First-principles data

We ran DFT (PBEsol) on a C atom occupying a N lattice site (site 4 of 4) in Ge2SiN4 (space group R3m, No. 160) (doped with 12.5% carbon) (remark: doubtful) and found that its total magnetic moment per cell is 0.274 Bohr magnetons and its maximum spin magnetic moment on a single atom is 0.082 Bohr magnetons.
When YScInAlN4 (space group Pm, No. 6) is calculated with DFT (r2SCAN), the calculated E_gap is 1.44 eV.
We ran HSE06@PBE on the monoclinic HfO2(010) surface (space group P21/c, No. 14) (d_slab = 7.8 Å) and found that its ionization potential (IP) is 5.04 eV.
We ran PBE0 on NaInSi2O6 pyroxene and found that its calculated E_gap is 6.03 eV.
When a neutral In interstitial in In4Se3S (space group P3m1) (32-atom cell) is calculated with PBE+D3(BJ), the max. displacement of host atoms is 0.342 Å.
When the double perovskite Sr2MgWO6(100) surface (space group I4/m, No. 87) (d_slab = 5.6 Å) is calculated with DFT-LDA, the electron affinity χ is 2.25 eV.
When a thin film exposing the (100) face of GeSiN2O (≈10-Å-thick layer, indices in the ordered crystal's lattice basis) is calculated with DFT (PBEsol), the ionization potential (IP) is 6.79 eV.
When the HfPtGe2(100) surface (space group Pmn21, No. 31) (d_slab = 7.7 Å) is calculated with DFT (PBEsol), the electron work function is 4.45 eV.
When WSiC2 (space group P3m1, No. 156) is calculated with vdW-DF-cx, the mean density of states in a window of roughly ±0.4 eV centred on EF is 0.384 states/eV per atom.
We ran PET-MAD-S 1.6 (machine-learned potential) on the ordered Zr0.25Ti0.75N(11-20) surface (space group R-3m, No. 166) (d_slab = 7.7 Å) and found that its surface formation energy is 2.91 J m⁻².
We ran DFT (PBEsol) on a neutral Si self-interstitial in ordered Sn0.1Si0.4Ge0.5 (space group I-4m2, No. 119) (supercell size: 30 atoms, reference: pure elements) and found that its formation energy E_f is 3.22 eV.
We ran DFT (PBEsol) on CsInO2 (space group P63/mmc, No. 194) and found that its lattice parameter along the a axis is 3.416 Å, its length of lattice vector c is 13.22 Å, its mass per unit volume is 6.950 g cm⁻³, its average nearest-neighbor distance is 2.433 Å and its closest atom–atom distance is 2.256 Å.
We ran DFT (PBE) on TaRuN (space group P4/nmm) and found that its lattice parameter along the a axis is 3.021 Å and its length of lattice vector c is 7.996 Å.
We ran PBE+D3(BJ) on a 2D sheet of In2Te3 (space group R-3m, No. 166) (2 ML) and found that its electron work function is 5.18 eV.
We ran MACE-MPA-0 (machine-learned potential) on Na2ZnS2 (space group Ibam, No. 72) and found that its formation enthalpy is -0.99 eV atom⁻¹.
We ran revTPSS on an Au atom occupying a Pt lattice site in Hf2IrPtSi2 (space group Pmc21, No. 26) (1-in-4 replacement) and found that its mean density of states in a window of roughly ±0.4 eV centred on EF is 0.419 states/eV per atom.
We ran DFT-LDA on a 2D sheet of ordered Zr0.5Ti0.5Se2 (space group P2/m, No. 10) (3 ML) and found that its electron work function is 5.66 eV.
When a W atom occupying a Ta lattice site in AlTaO4 (space group Cmmm, No. 65) (1-in-4 replacement) is calculated with AM05 (remark: doubtful: it includes the strain energy of another functional's geometry), the substitution energy is 2.86 eV.
When the (001) surface of GeSiO4 (space group C2) (19.0 Å film) is calculated with PBE+D3(BJ), the electron affinity χ is 5.44 eV.
When Mg3Cu2Ag3 (space group C222, No. 21) is calculated with DFT (r2SCAN), the mean density of states in a window of roughly ±0.4 eV centred on EF is 0.266 states/eV per atom.
We ran DFT (PBEsol) on the Ta2O5(010) surface (space group Pmmn, No. 59) (d_slab = 19.5 Å) and found that its ionization potential (IP) is 5.64 eV.
We ran RPBE on the TaMo2(100) surface (space group Fmmm, No. 69) (d_slab = 6.3 Å) (remark: doubtful: it includes the strain energy of another functional's geometry) and found that its surface formation energy is 3.18 J m⁻².
When the L10 PdZn(101) surface (space group P4/mmm, No. 123) (d_slab = 8.9 Å) is calculated with DFT (r2SCAN), the electron work function is 4.69 eV.
We ran DFT (r2SCAN) on the NbSiAs(100) surface (space group P4/nmm, No. 129) (d_slab = 5.2 Å) and found that its mean density of states in a window of roughly ±0.2 eV centred on EF is 0.691 states/eV per atom.